First-principles data

| Formula | Space group | System | Functional | Remark | Result |
|---|---|---|---|---|---|
| reactant complex of the gas-phase oxidative addition Ru(CH3)Cp(CO) + Si2H6 → Ru(SiH3)2(CH3)Cp(CO) | - | singlet state | ωB97X-D3(BJ) | - | internuclear distance R(Si-Si) of the bond that undergoes scission 2.33 Å; bond order (Mayer) of the cleaving Si–Si bond 0.93; bond distance d_Ru–Si of the shorter bond created by the reaction 2.37 Å; bond order from Mayer analysis of the shorter Ru–Si bond formed on going from reactants to products 0.77; Ru–Si bond length (longer bond formed by the reaction) 3.77 Å; Ru-Si Mayer index, longer of the reaction's new bonds 0.03 |
| beta-Si3N4 | P63/m | C on Si's site next to P on Si's site, charge -3, C1 symmetry, local vibrational mode: the 2nd highest of 5 found about its light atoms, in a phonon gap | DFT (r2SCAN) | its lab check passed, but had no case like this; the defect has a further local mode, which wasn't calculated; further local modes may be missing | harmonic vibrational wavenumber 817 cm^-1; vibrational frequency in the harmonic approximation with the defect's C labelled as ¹³C rather than ¹²C 813 cm^-1; harmonic wavenumber after ¹⁴N → ¹⁵N isotope substitution at an N site 1.71 Å from the defect P atom 815 cm^-1 |
| MoCl5 on Si(100)(2×1) with a single NH2 and a single H on each dimer, the NH2 groups aligned on one side of the row | - | non-dissociative adsorption, θ = 0.85 nm⁻² | RPBE-D3//r²SCAN+rVV10 | not checked against measurements; partly dissociated, with a bond stretched by over 18%; a bond of the surface opens | adsorption energy (negative if bound) -1.51 eV |
| amorphous SiO2 with 4.1 OH per nm² | - | band of the scissor of CH2 bonded to C and Si (one mode per cell) at the reacting site after the step O-H* + Si(nPr)(OMe)3 → O-Si(nPr)(OMe)2* + MeOH, 1.5 nm² cell | r²SCAN+rVV10 | such values missed their lab check in r2SCAN+rVV10; one small patch, and a learned potential made the glass; the product may have lower forms | ω_harm 1431 cm^-1; harmonic band position after H → D exchange 1055 cm^-1 |
| the reaction CCHCHCHCCHO* + O* → CCCHCHCCHO* + OH* on Mo(111) | - | - | harmonic transition-state theory on RPBE//rev-vdW-DF2 | - | log10 of the forward reaction rate per site in s⁻¹ at unit coverages and 200 °C 3.7; log10 of the forward reaction rate per site in s⁻¹ at unit coverages and 300 °C 5.4; log10 of the forward reaction rate per site in s⁻¹ at unit coverages and 400 °C 6.5; log10(k_rev/s⁻¹) at 300 °C, per site at unit coverages 3.5 |
| amorphous indium gallium oxide with an atomic In:Ga ratio of 3:1 | - | In atom (with a share of the trapped electrons; neighbours O at 2.12, 2.14, 2.16 and 2.27 Å; nearest metal In at 2.86 Å; 4.28 Å from the defect) at interstitial H (charge -1; as a hydroxyl; nearest metals Ga at 2.4 Å, Ga at 2.5 Å, In at 2.7 Å, Ga at 2.8 Å and In at 3.0 Å) | DFT (r2SCAN) | not checked against measurements; a learned potential made the glass; it may ionize in a larger cell; metals trap two of the electrons, and in HSE06 such forms are almost never as stable as charge +1; includes a lasting rearrangement of the glass; without the cell's charged background, about 0.2 eV higher per unit of positive charge; with the core hole its sign may differ | initial-state ΔBE(In 1s) vs. the In mean in the defect-free film 0.43 eV; In 1s binding energy shift without final-state effects, relative to the same atom in the absence of the defect 0.42 eV |
| HCHO adsorbed on Si-terminated C54-TiSi2(111) | - | - | detailed balance with unit sticking on r²SCAN+rVV10//rev-vdW-DF2 | the same calculation in rev-vdW-DF2 missed its lab check on binding energies | log₁₀ of the desorption rate coefficient in s⁻¹ at 200 °C 0.0; log₁₀ of the desorption rate coefficient in s⁻¹ at 300 °C 3.0; log₁₀ of the desorption rate coefficient in s⁻¹ at 400 °C 5.1 |
| gas-phase atomization of ReH to Re + H | - | - | B2GP-PLYP-D3(BJ)//ωB97X-D3(BJ) | not checked against measurements | bond dissociation energy (BDE) at 0 K 2.03 eV |